Computed values

Calculations on RbKV2H6 [P-6m2] with r2SCAN+rVV10 yield a calculated band gap of 2.34 eV.
Calculations on Sn₂Ba₂TeSe₃ [Pc] with HSE06+D3 yield a calculated band gap of 1.80 eV.